CaSnS3 in Pnma, no. 62 by r²SCAN shifted to the HSE06 gap → refractive index extrapolated to infinite wavelength 2.68, high-frequency dielectric constant ε_∞ 7.17, index of refraction at 589 nm 3.03, birefringence Δn at long wavelengths 0.128, Δn(589 nm) 0.368, photon energy at which the direct absorption coefficient reaches 1 μm⁻¹ 2.10 eV
ScRhCl6 in C2, no. 5 by r²SCAN+rVV10 shifted to the HSE06 gap → refractive index extrapolated to infinite wavelength 2.03, high-frequency dielectric constant ε_∞ 4.13, index of refraction at 589 nm 2.11, birefringence Δn at long wavelengths 0.072, Δn(589 nm) 0.089, constringence 18
Cd2Si2As3P in C2, no. 5 by r²SCAN shifted to the HSE06 gap → refractive index extrapolated to infinite wavelength 3.21, high-frequency dielectric constant ε_∞ 10.3, index of refraction at 589 nm 3.81, birefringence Δn at long wavelengths 0.035, Δn(589 nm) 0.033, photon energy at which the direct absorption coefficient reaches 1 μm⁻¹ 2.00 eV
Y3CrSe6 in Pnnm, no. 58 by r²SCAN shifted to the HSE06 gap → refractive index extrapolated to infinite wavelength 3.02, high-frequency dielectric constant ε_∞ 9.15, index of refraction at 589 nm 3.46, birefringence Δn at long wavelengths 0.082, Δn(589 nm) 0.176, photon energy at which the direct absorption coefficient reaches 1 μm⁻¹ 1.47 eV
Tl2BaNbBr8 in P2/m by r²SCAN+rVV10 shifted to the HSE06 gap → refractive index extrapolated to infinite wavelength 2.08, high-frequency dielectric constant ε_∞ 4.35, index of refraction at 589 nm 2.27, birefringence Δn at long wavelengths 0.235, Δn(589 nm) 0.439, photon energy at which the direct absorption coefficient reaches 1 μm⁻¹ 2.52 eV
W2MoTe4Se2 in P3m1 by r²SCAN shifted to the HSE06 gap with spin–orbit coupling → refractive index extrapolated to infinite wavelength 3.72, high-frequency dielectric constant ε_∞ 13.8, index of refraction at 589 nm 4.17, birefringence Δn at long wavelengths 0.826, Δn(589 nm) 0.903, photon energy at which the direct absorption coefficient reaches 1 μm⁻¹ 1.21 eV
In(TeO3)Cl in P21/c, no. 14 by r²SCAN+rVV10 shifted to the HSE06 gap → refractive index extrapolated to infinite wavelength 2.02, high-frequency dielectric constant ε_∞ 4.07, index of refraction at 589 nm 2.07, birefringence Δn at long wavelengths 0.158, Δn(589 nm) 0.171, constringence 28
C10H10AgN3O5 in P-1 by r²SCAN+rVV10 shifted to the HSE06 gap → refractive index extrapolated to infinite wavelength 1.78, high-frequency dielectric constant ε_∞ 3.18, index of refraction at 589 nm 1.83, birefringence Δn at long wavelengths 0.279, Δn(589 nm) 0.307, constringence 23